the reaction SiH3Cl* → SiH2Cl* + H* on Ni/Si-terminated NiSi(111) precovered with 1.9 Me-amd per nm², 1.54 nm² cell, Me-amd: N,N'-dimethylacetamidinate / harmonic transition-state theory on RPBE//rev-vdW-DF2 (remark: an adsorbed state may be short-lived; the layer rearranges into a higher form than its reference, and a lower one may exist; the search may have missed a lower arrangement of the layer; the barrier may be too low, as DFT didn't follow the whole path; getting through the layer probably has a higher barrier) / lg(k_fwd/s⁻¹) at 200 °C: 10.7 / lg(k_fwd/s⁻¹) at 300 °C: 10.8 / lg(k_fwd/s⁻¹) at 400 °C: 10.9
CF₃C(O)O(a) → CF₃CO(a) + O(a) on the Ir(100) facet / harmonic transition-state theory on r²SCAN+rVV10//rev-vdW-DF2 (remark: the same calculation in rev-vdW-DF2 missed its lab check on barriers) / lg(k_fwd/s⁻¹) at 200 °C: 7.5 / lg(k_fwd/s⁻¹) at 300 °C: 8.4 / lg(k_fwd/s⁻¹) at 400 °C: 9.0 / log₁₀(k_−1/s⁻¹), reverse step, per site with θ = 1 for each reacting adsorbate, T = 300 °C: 5.9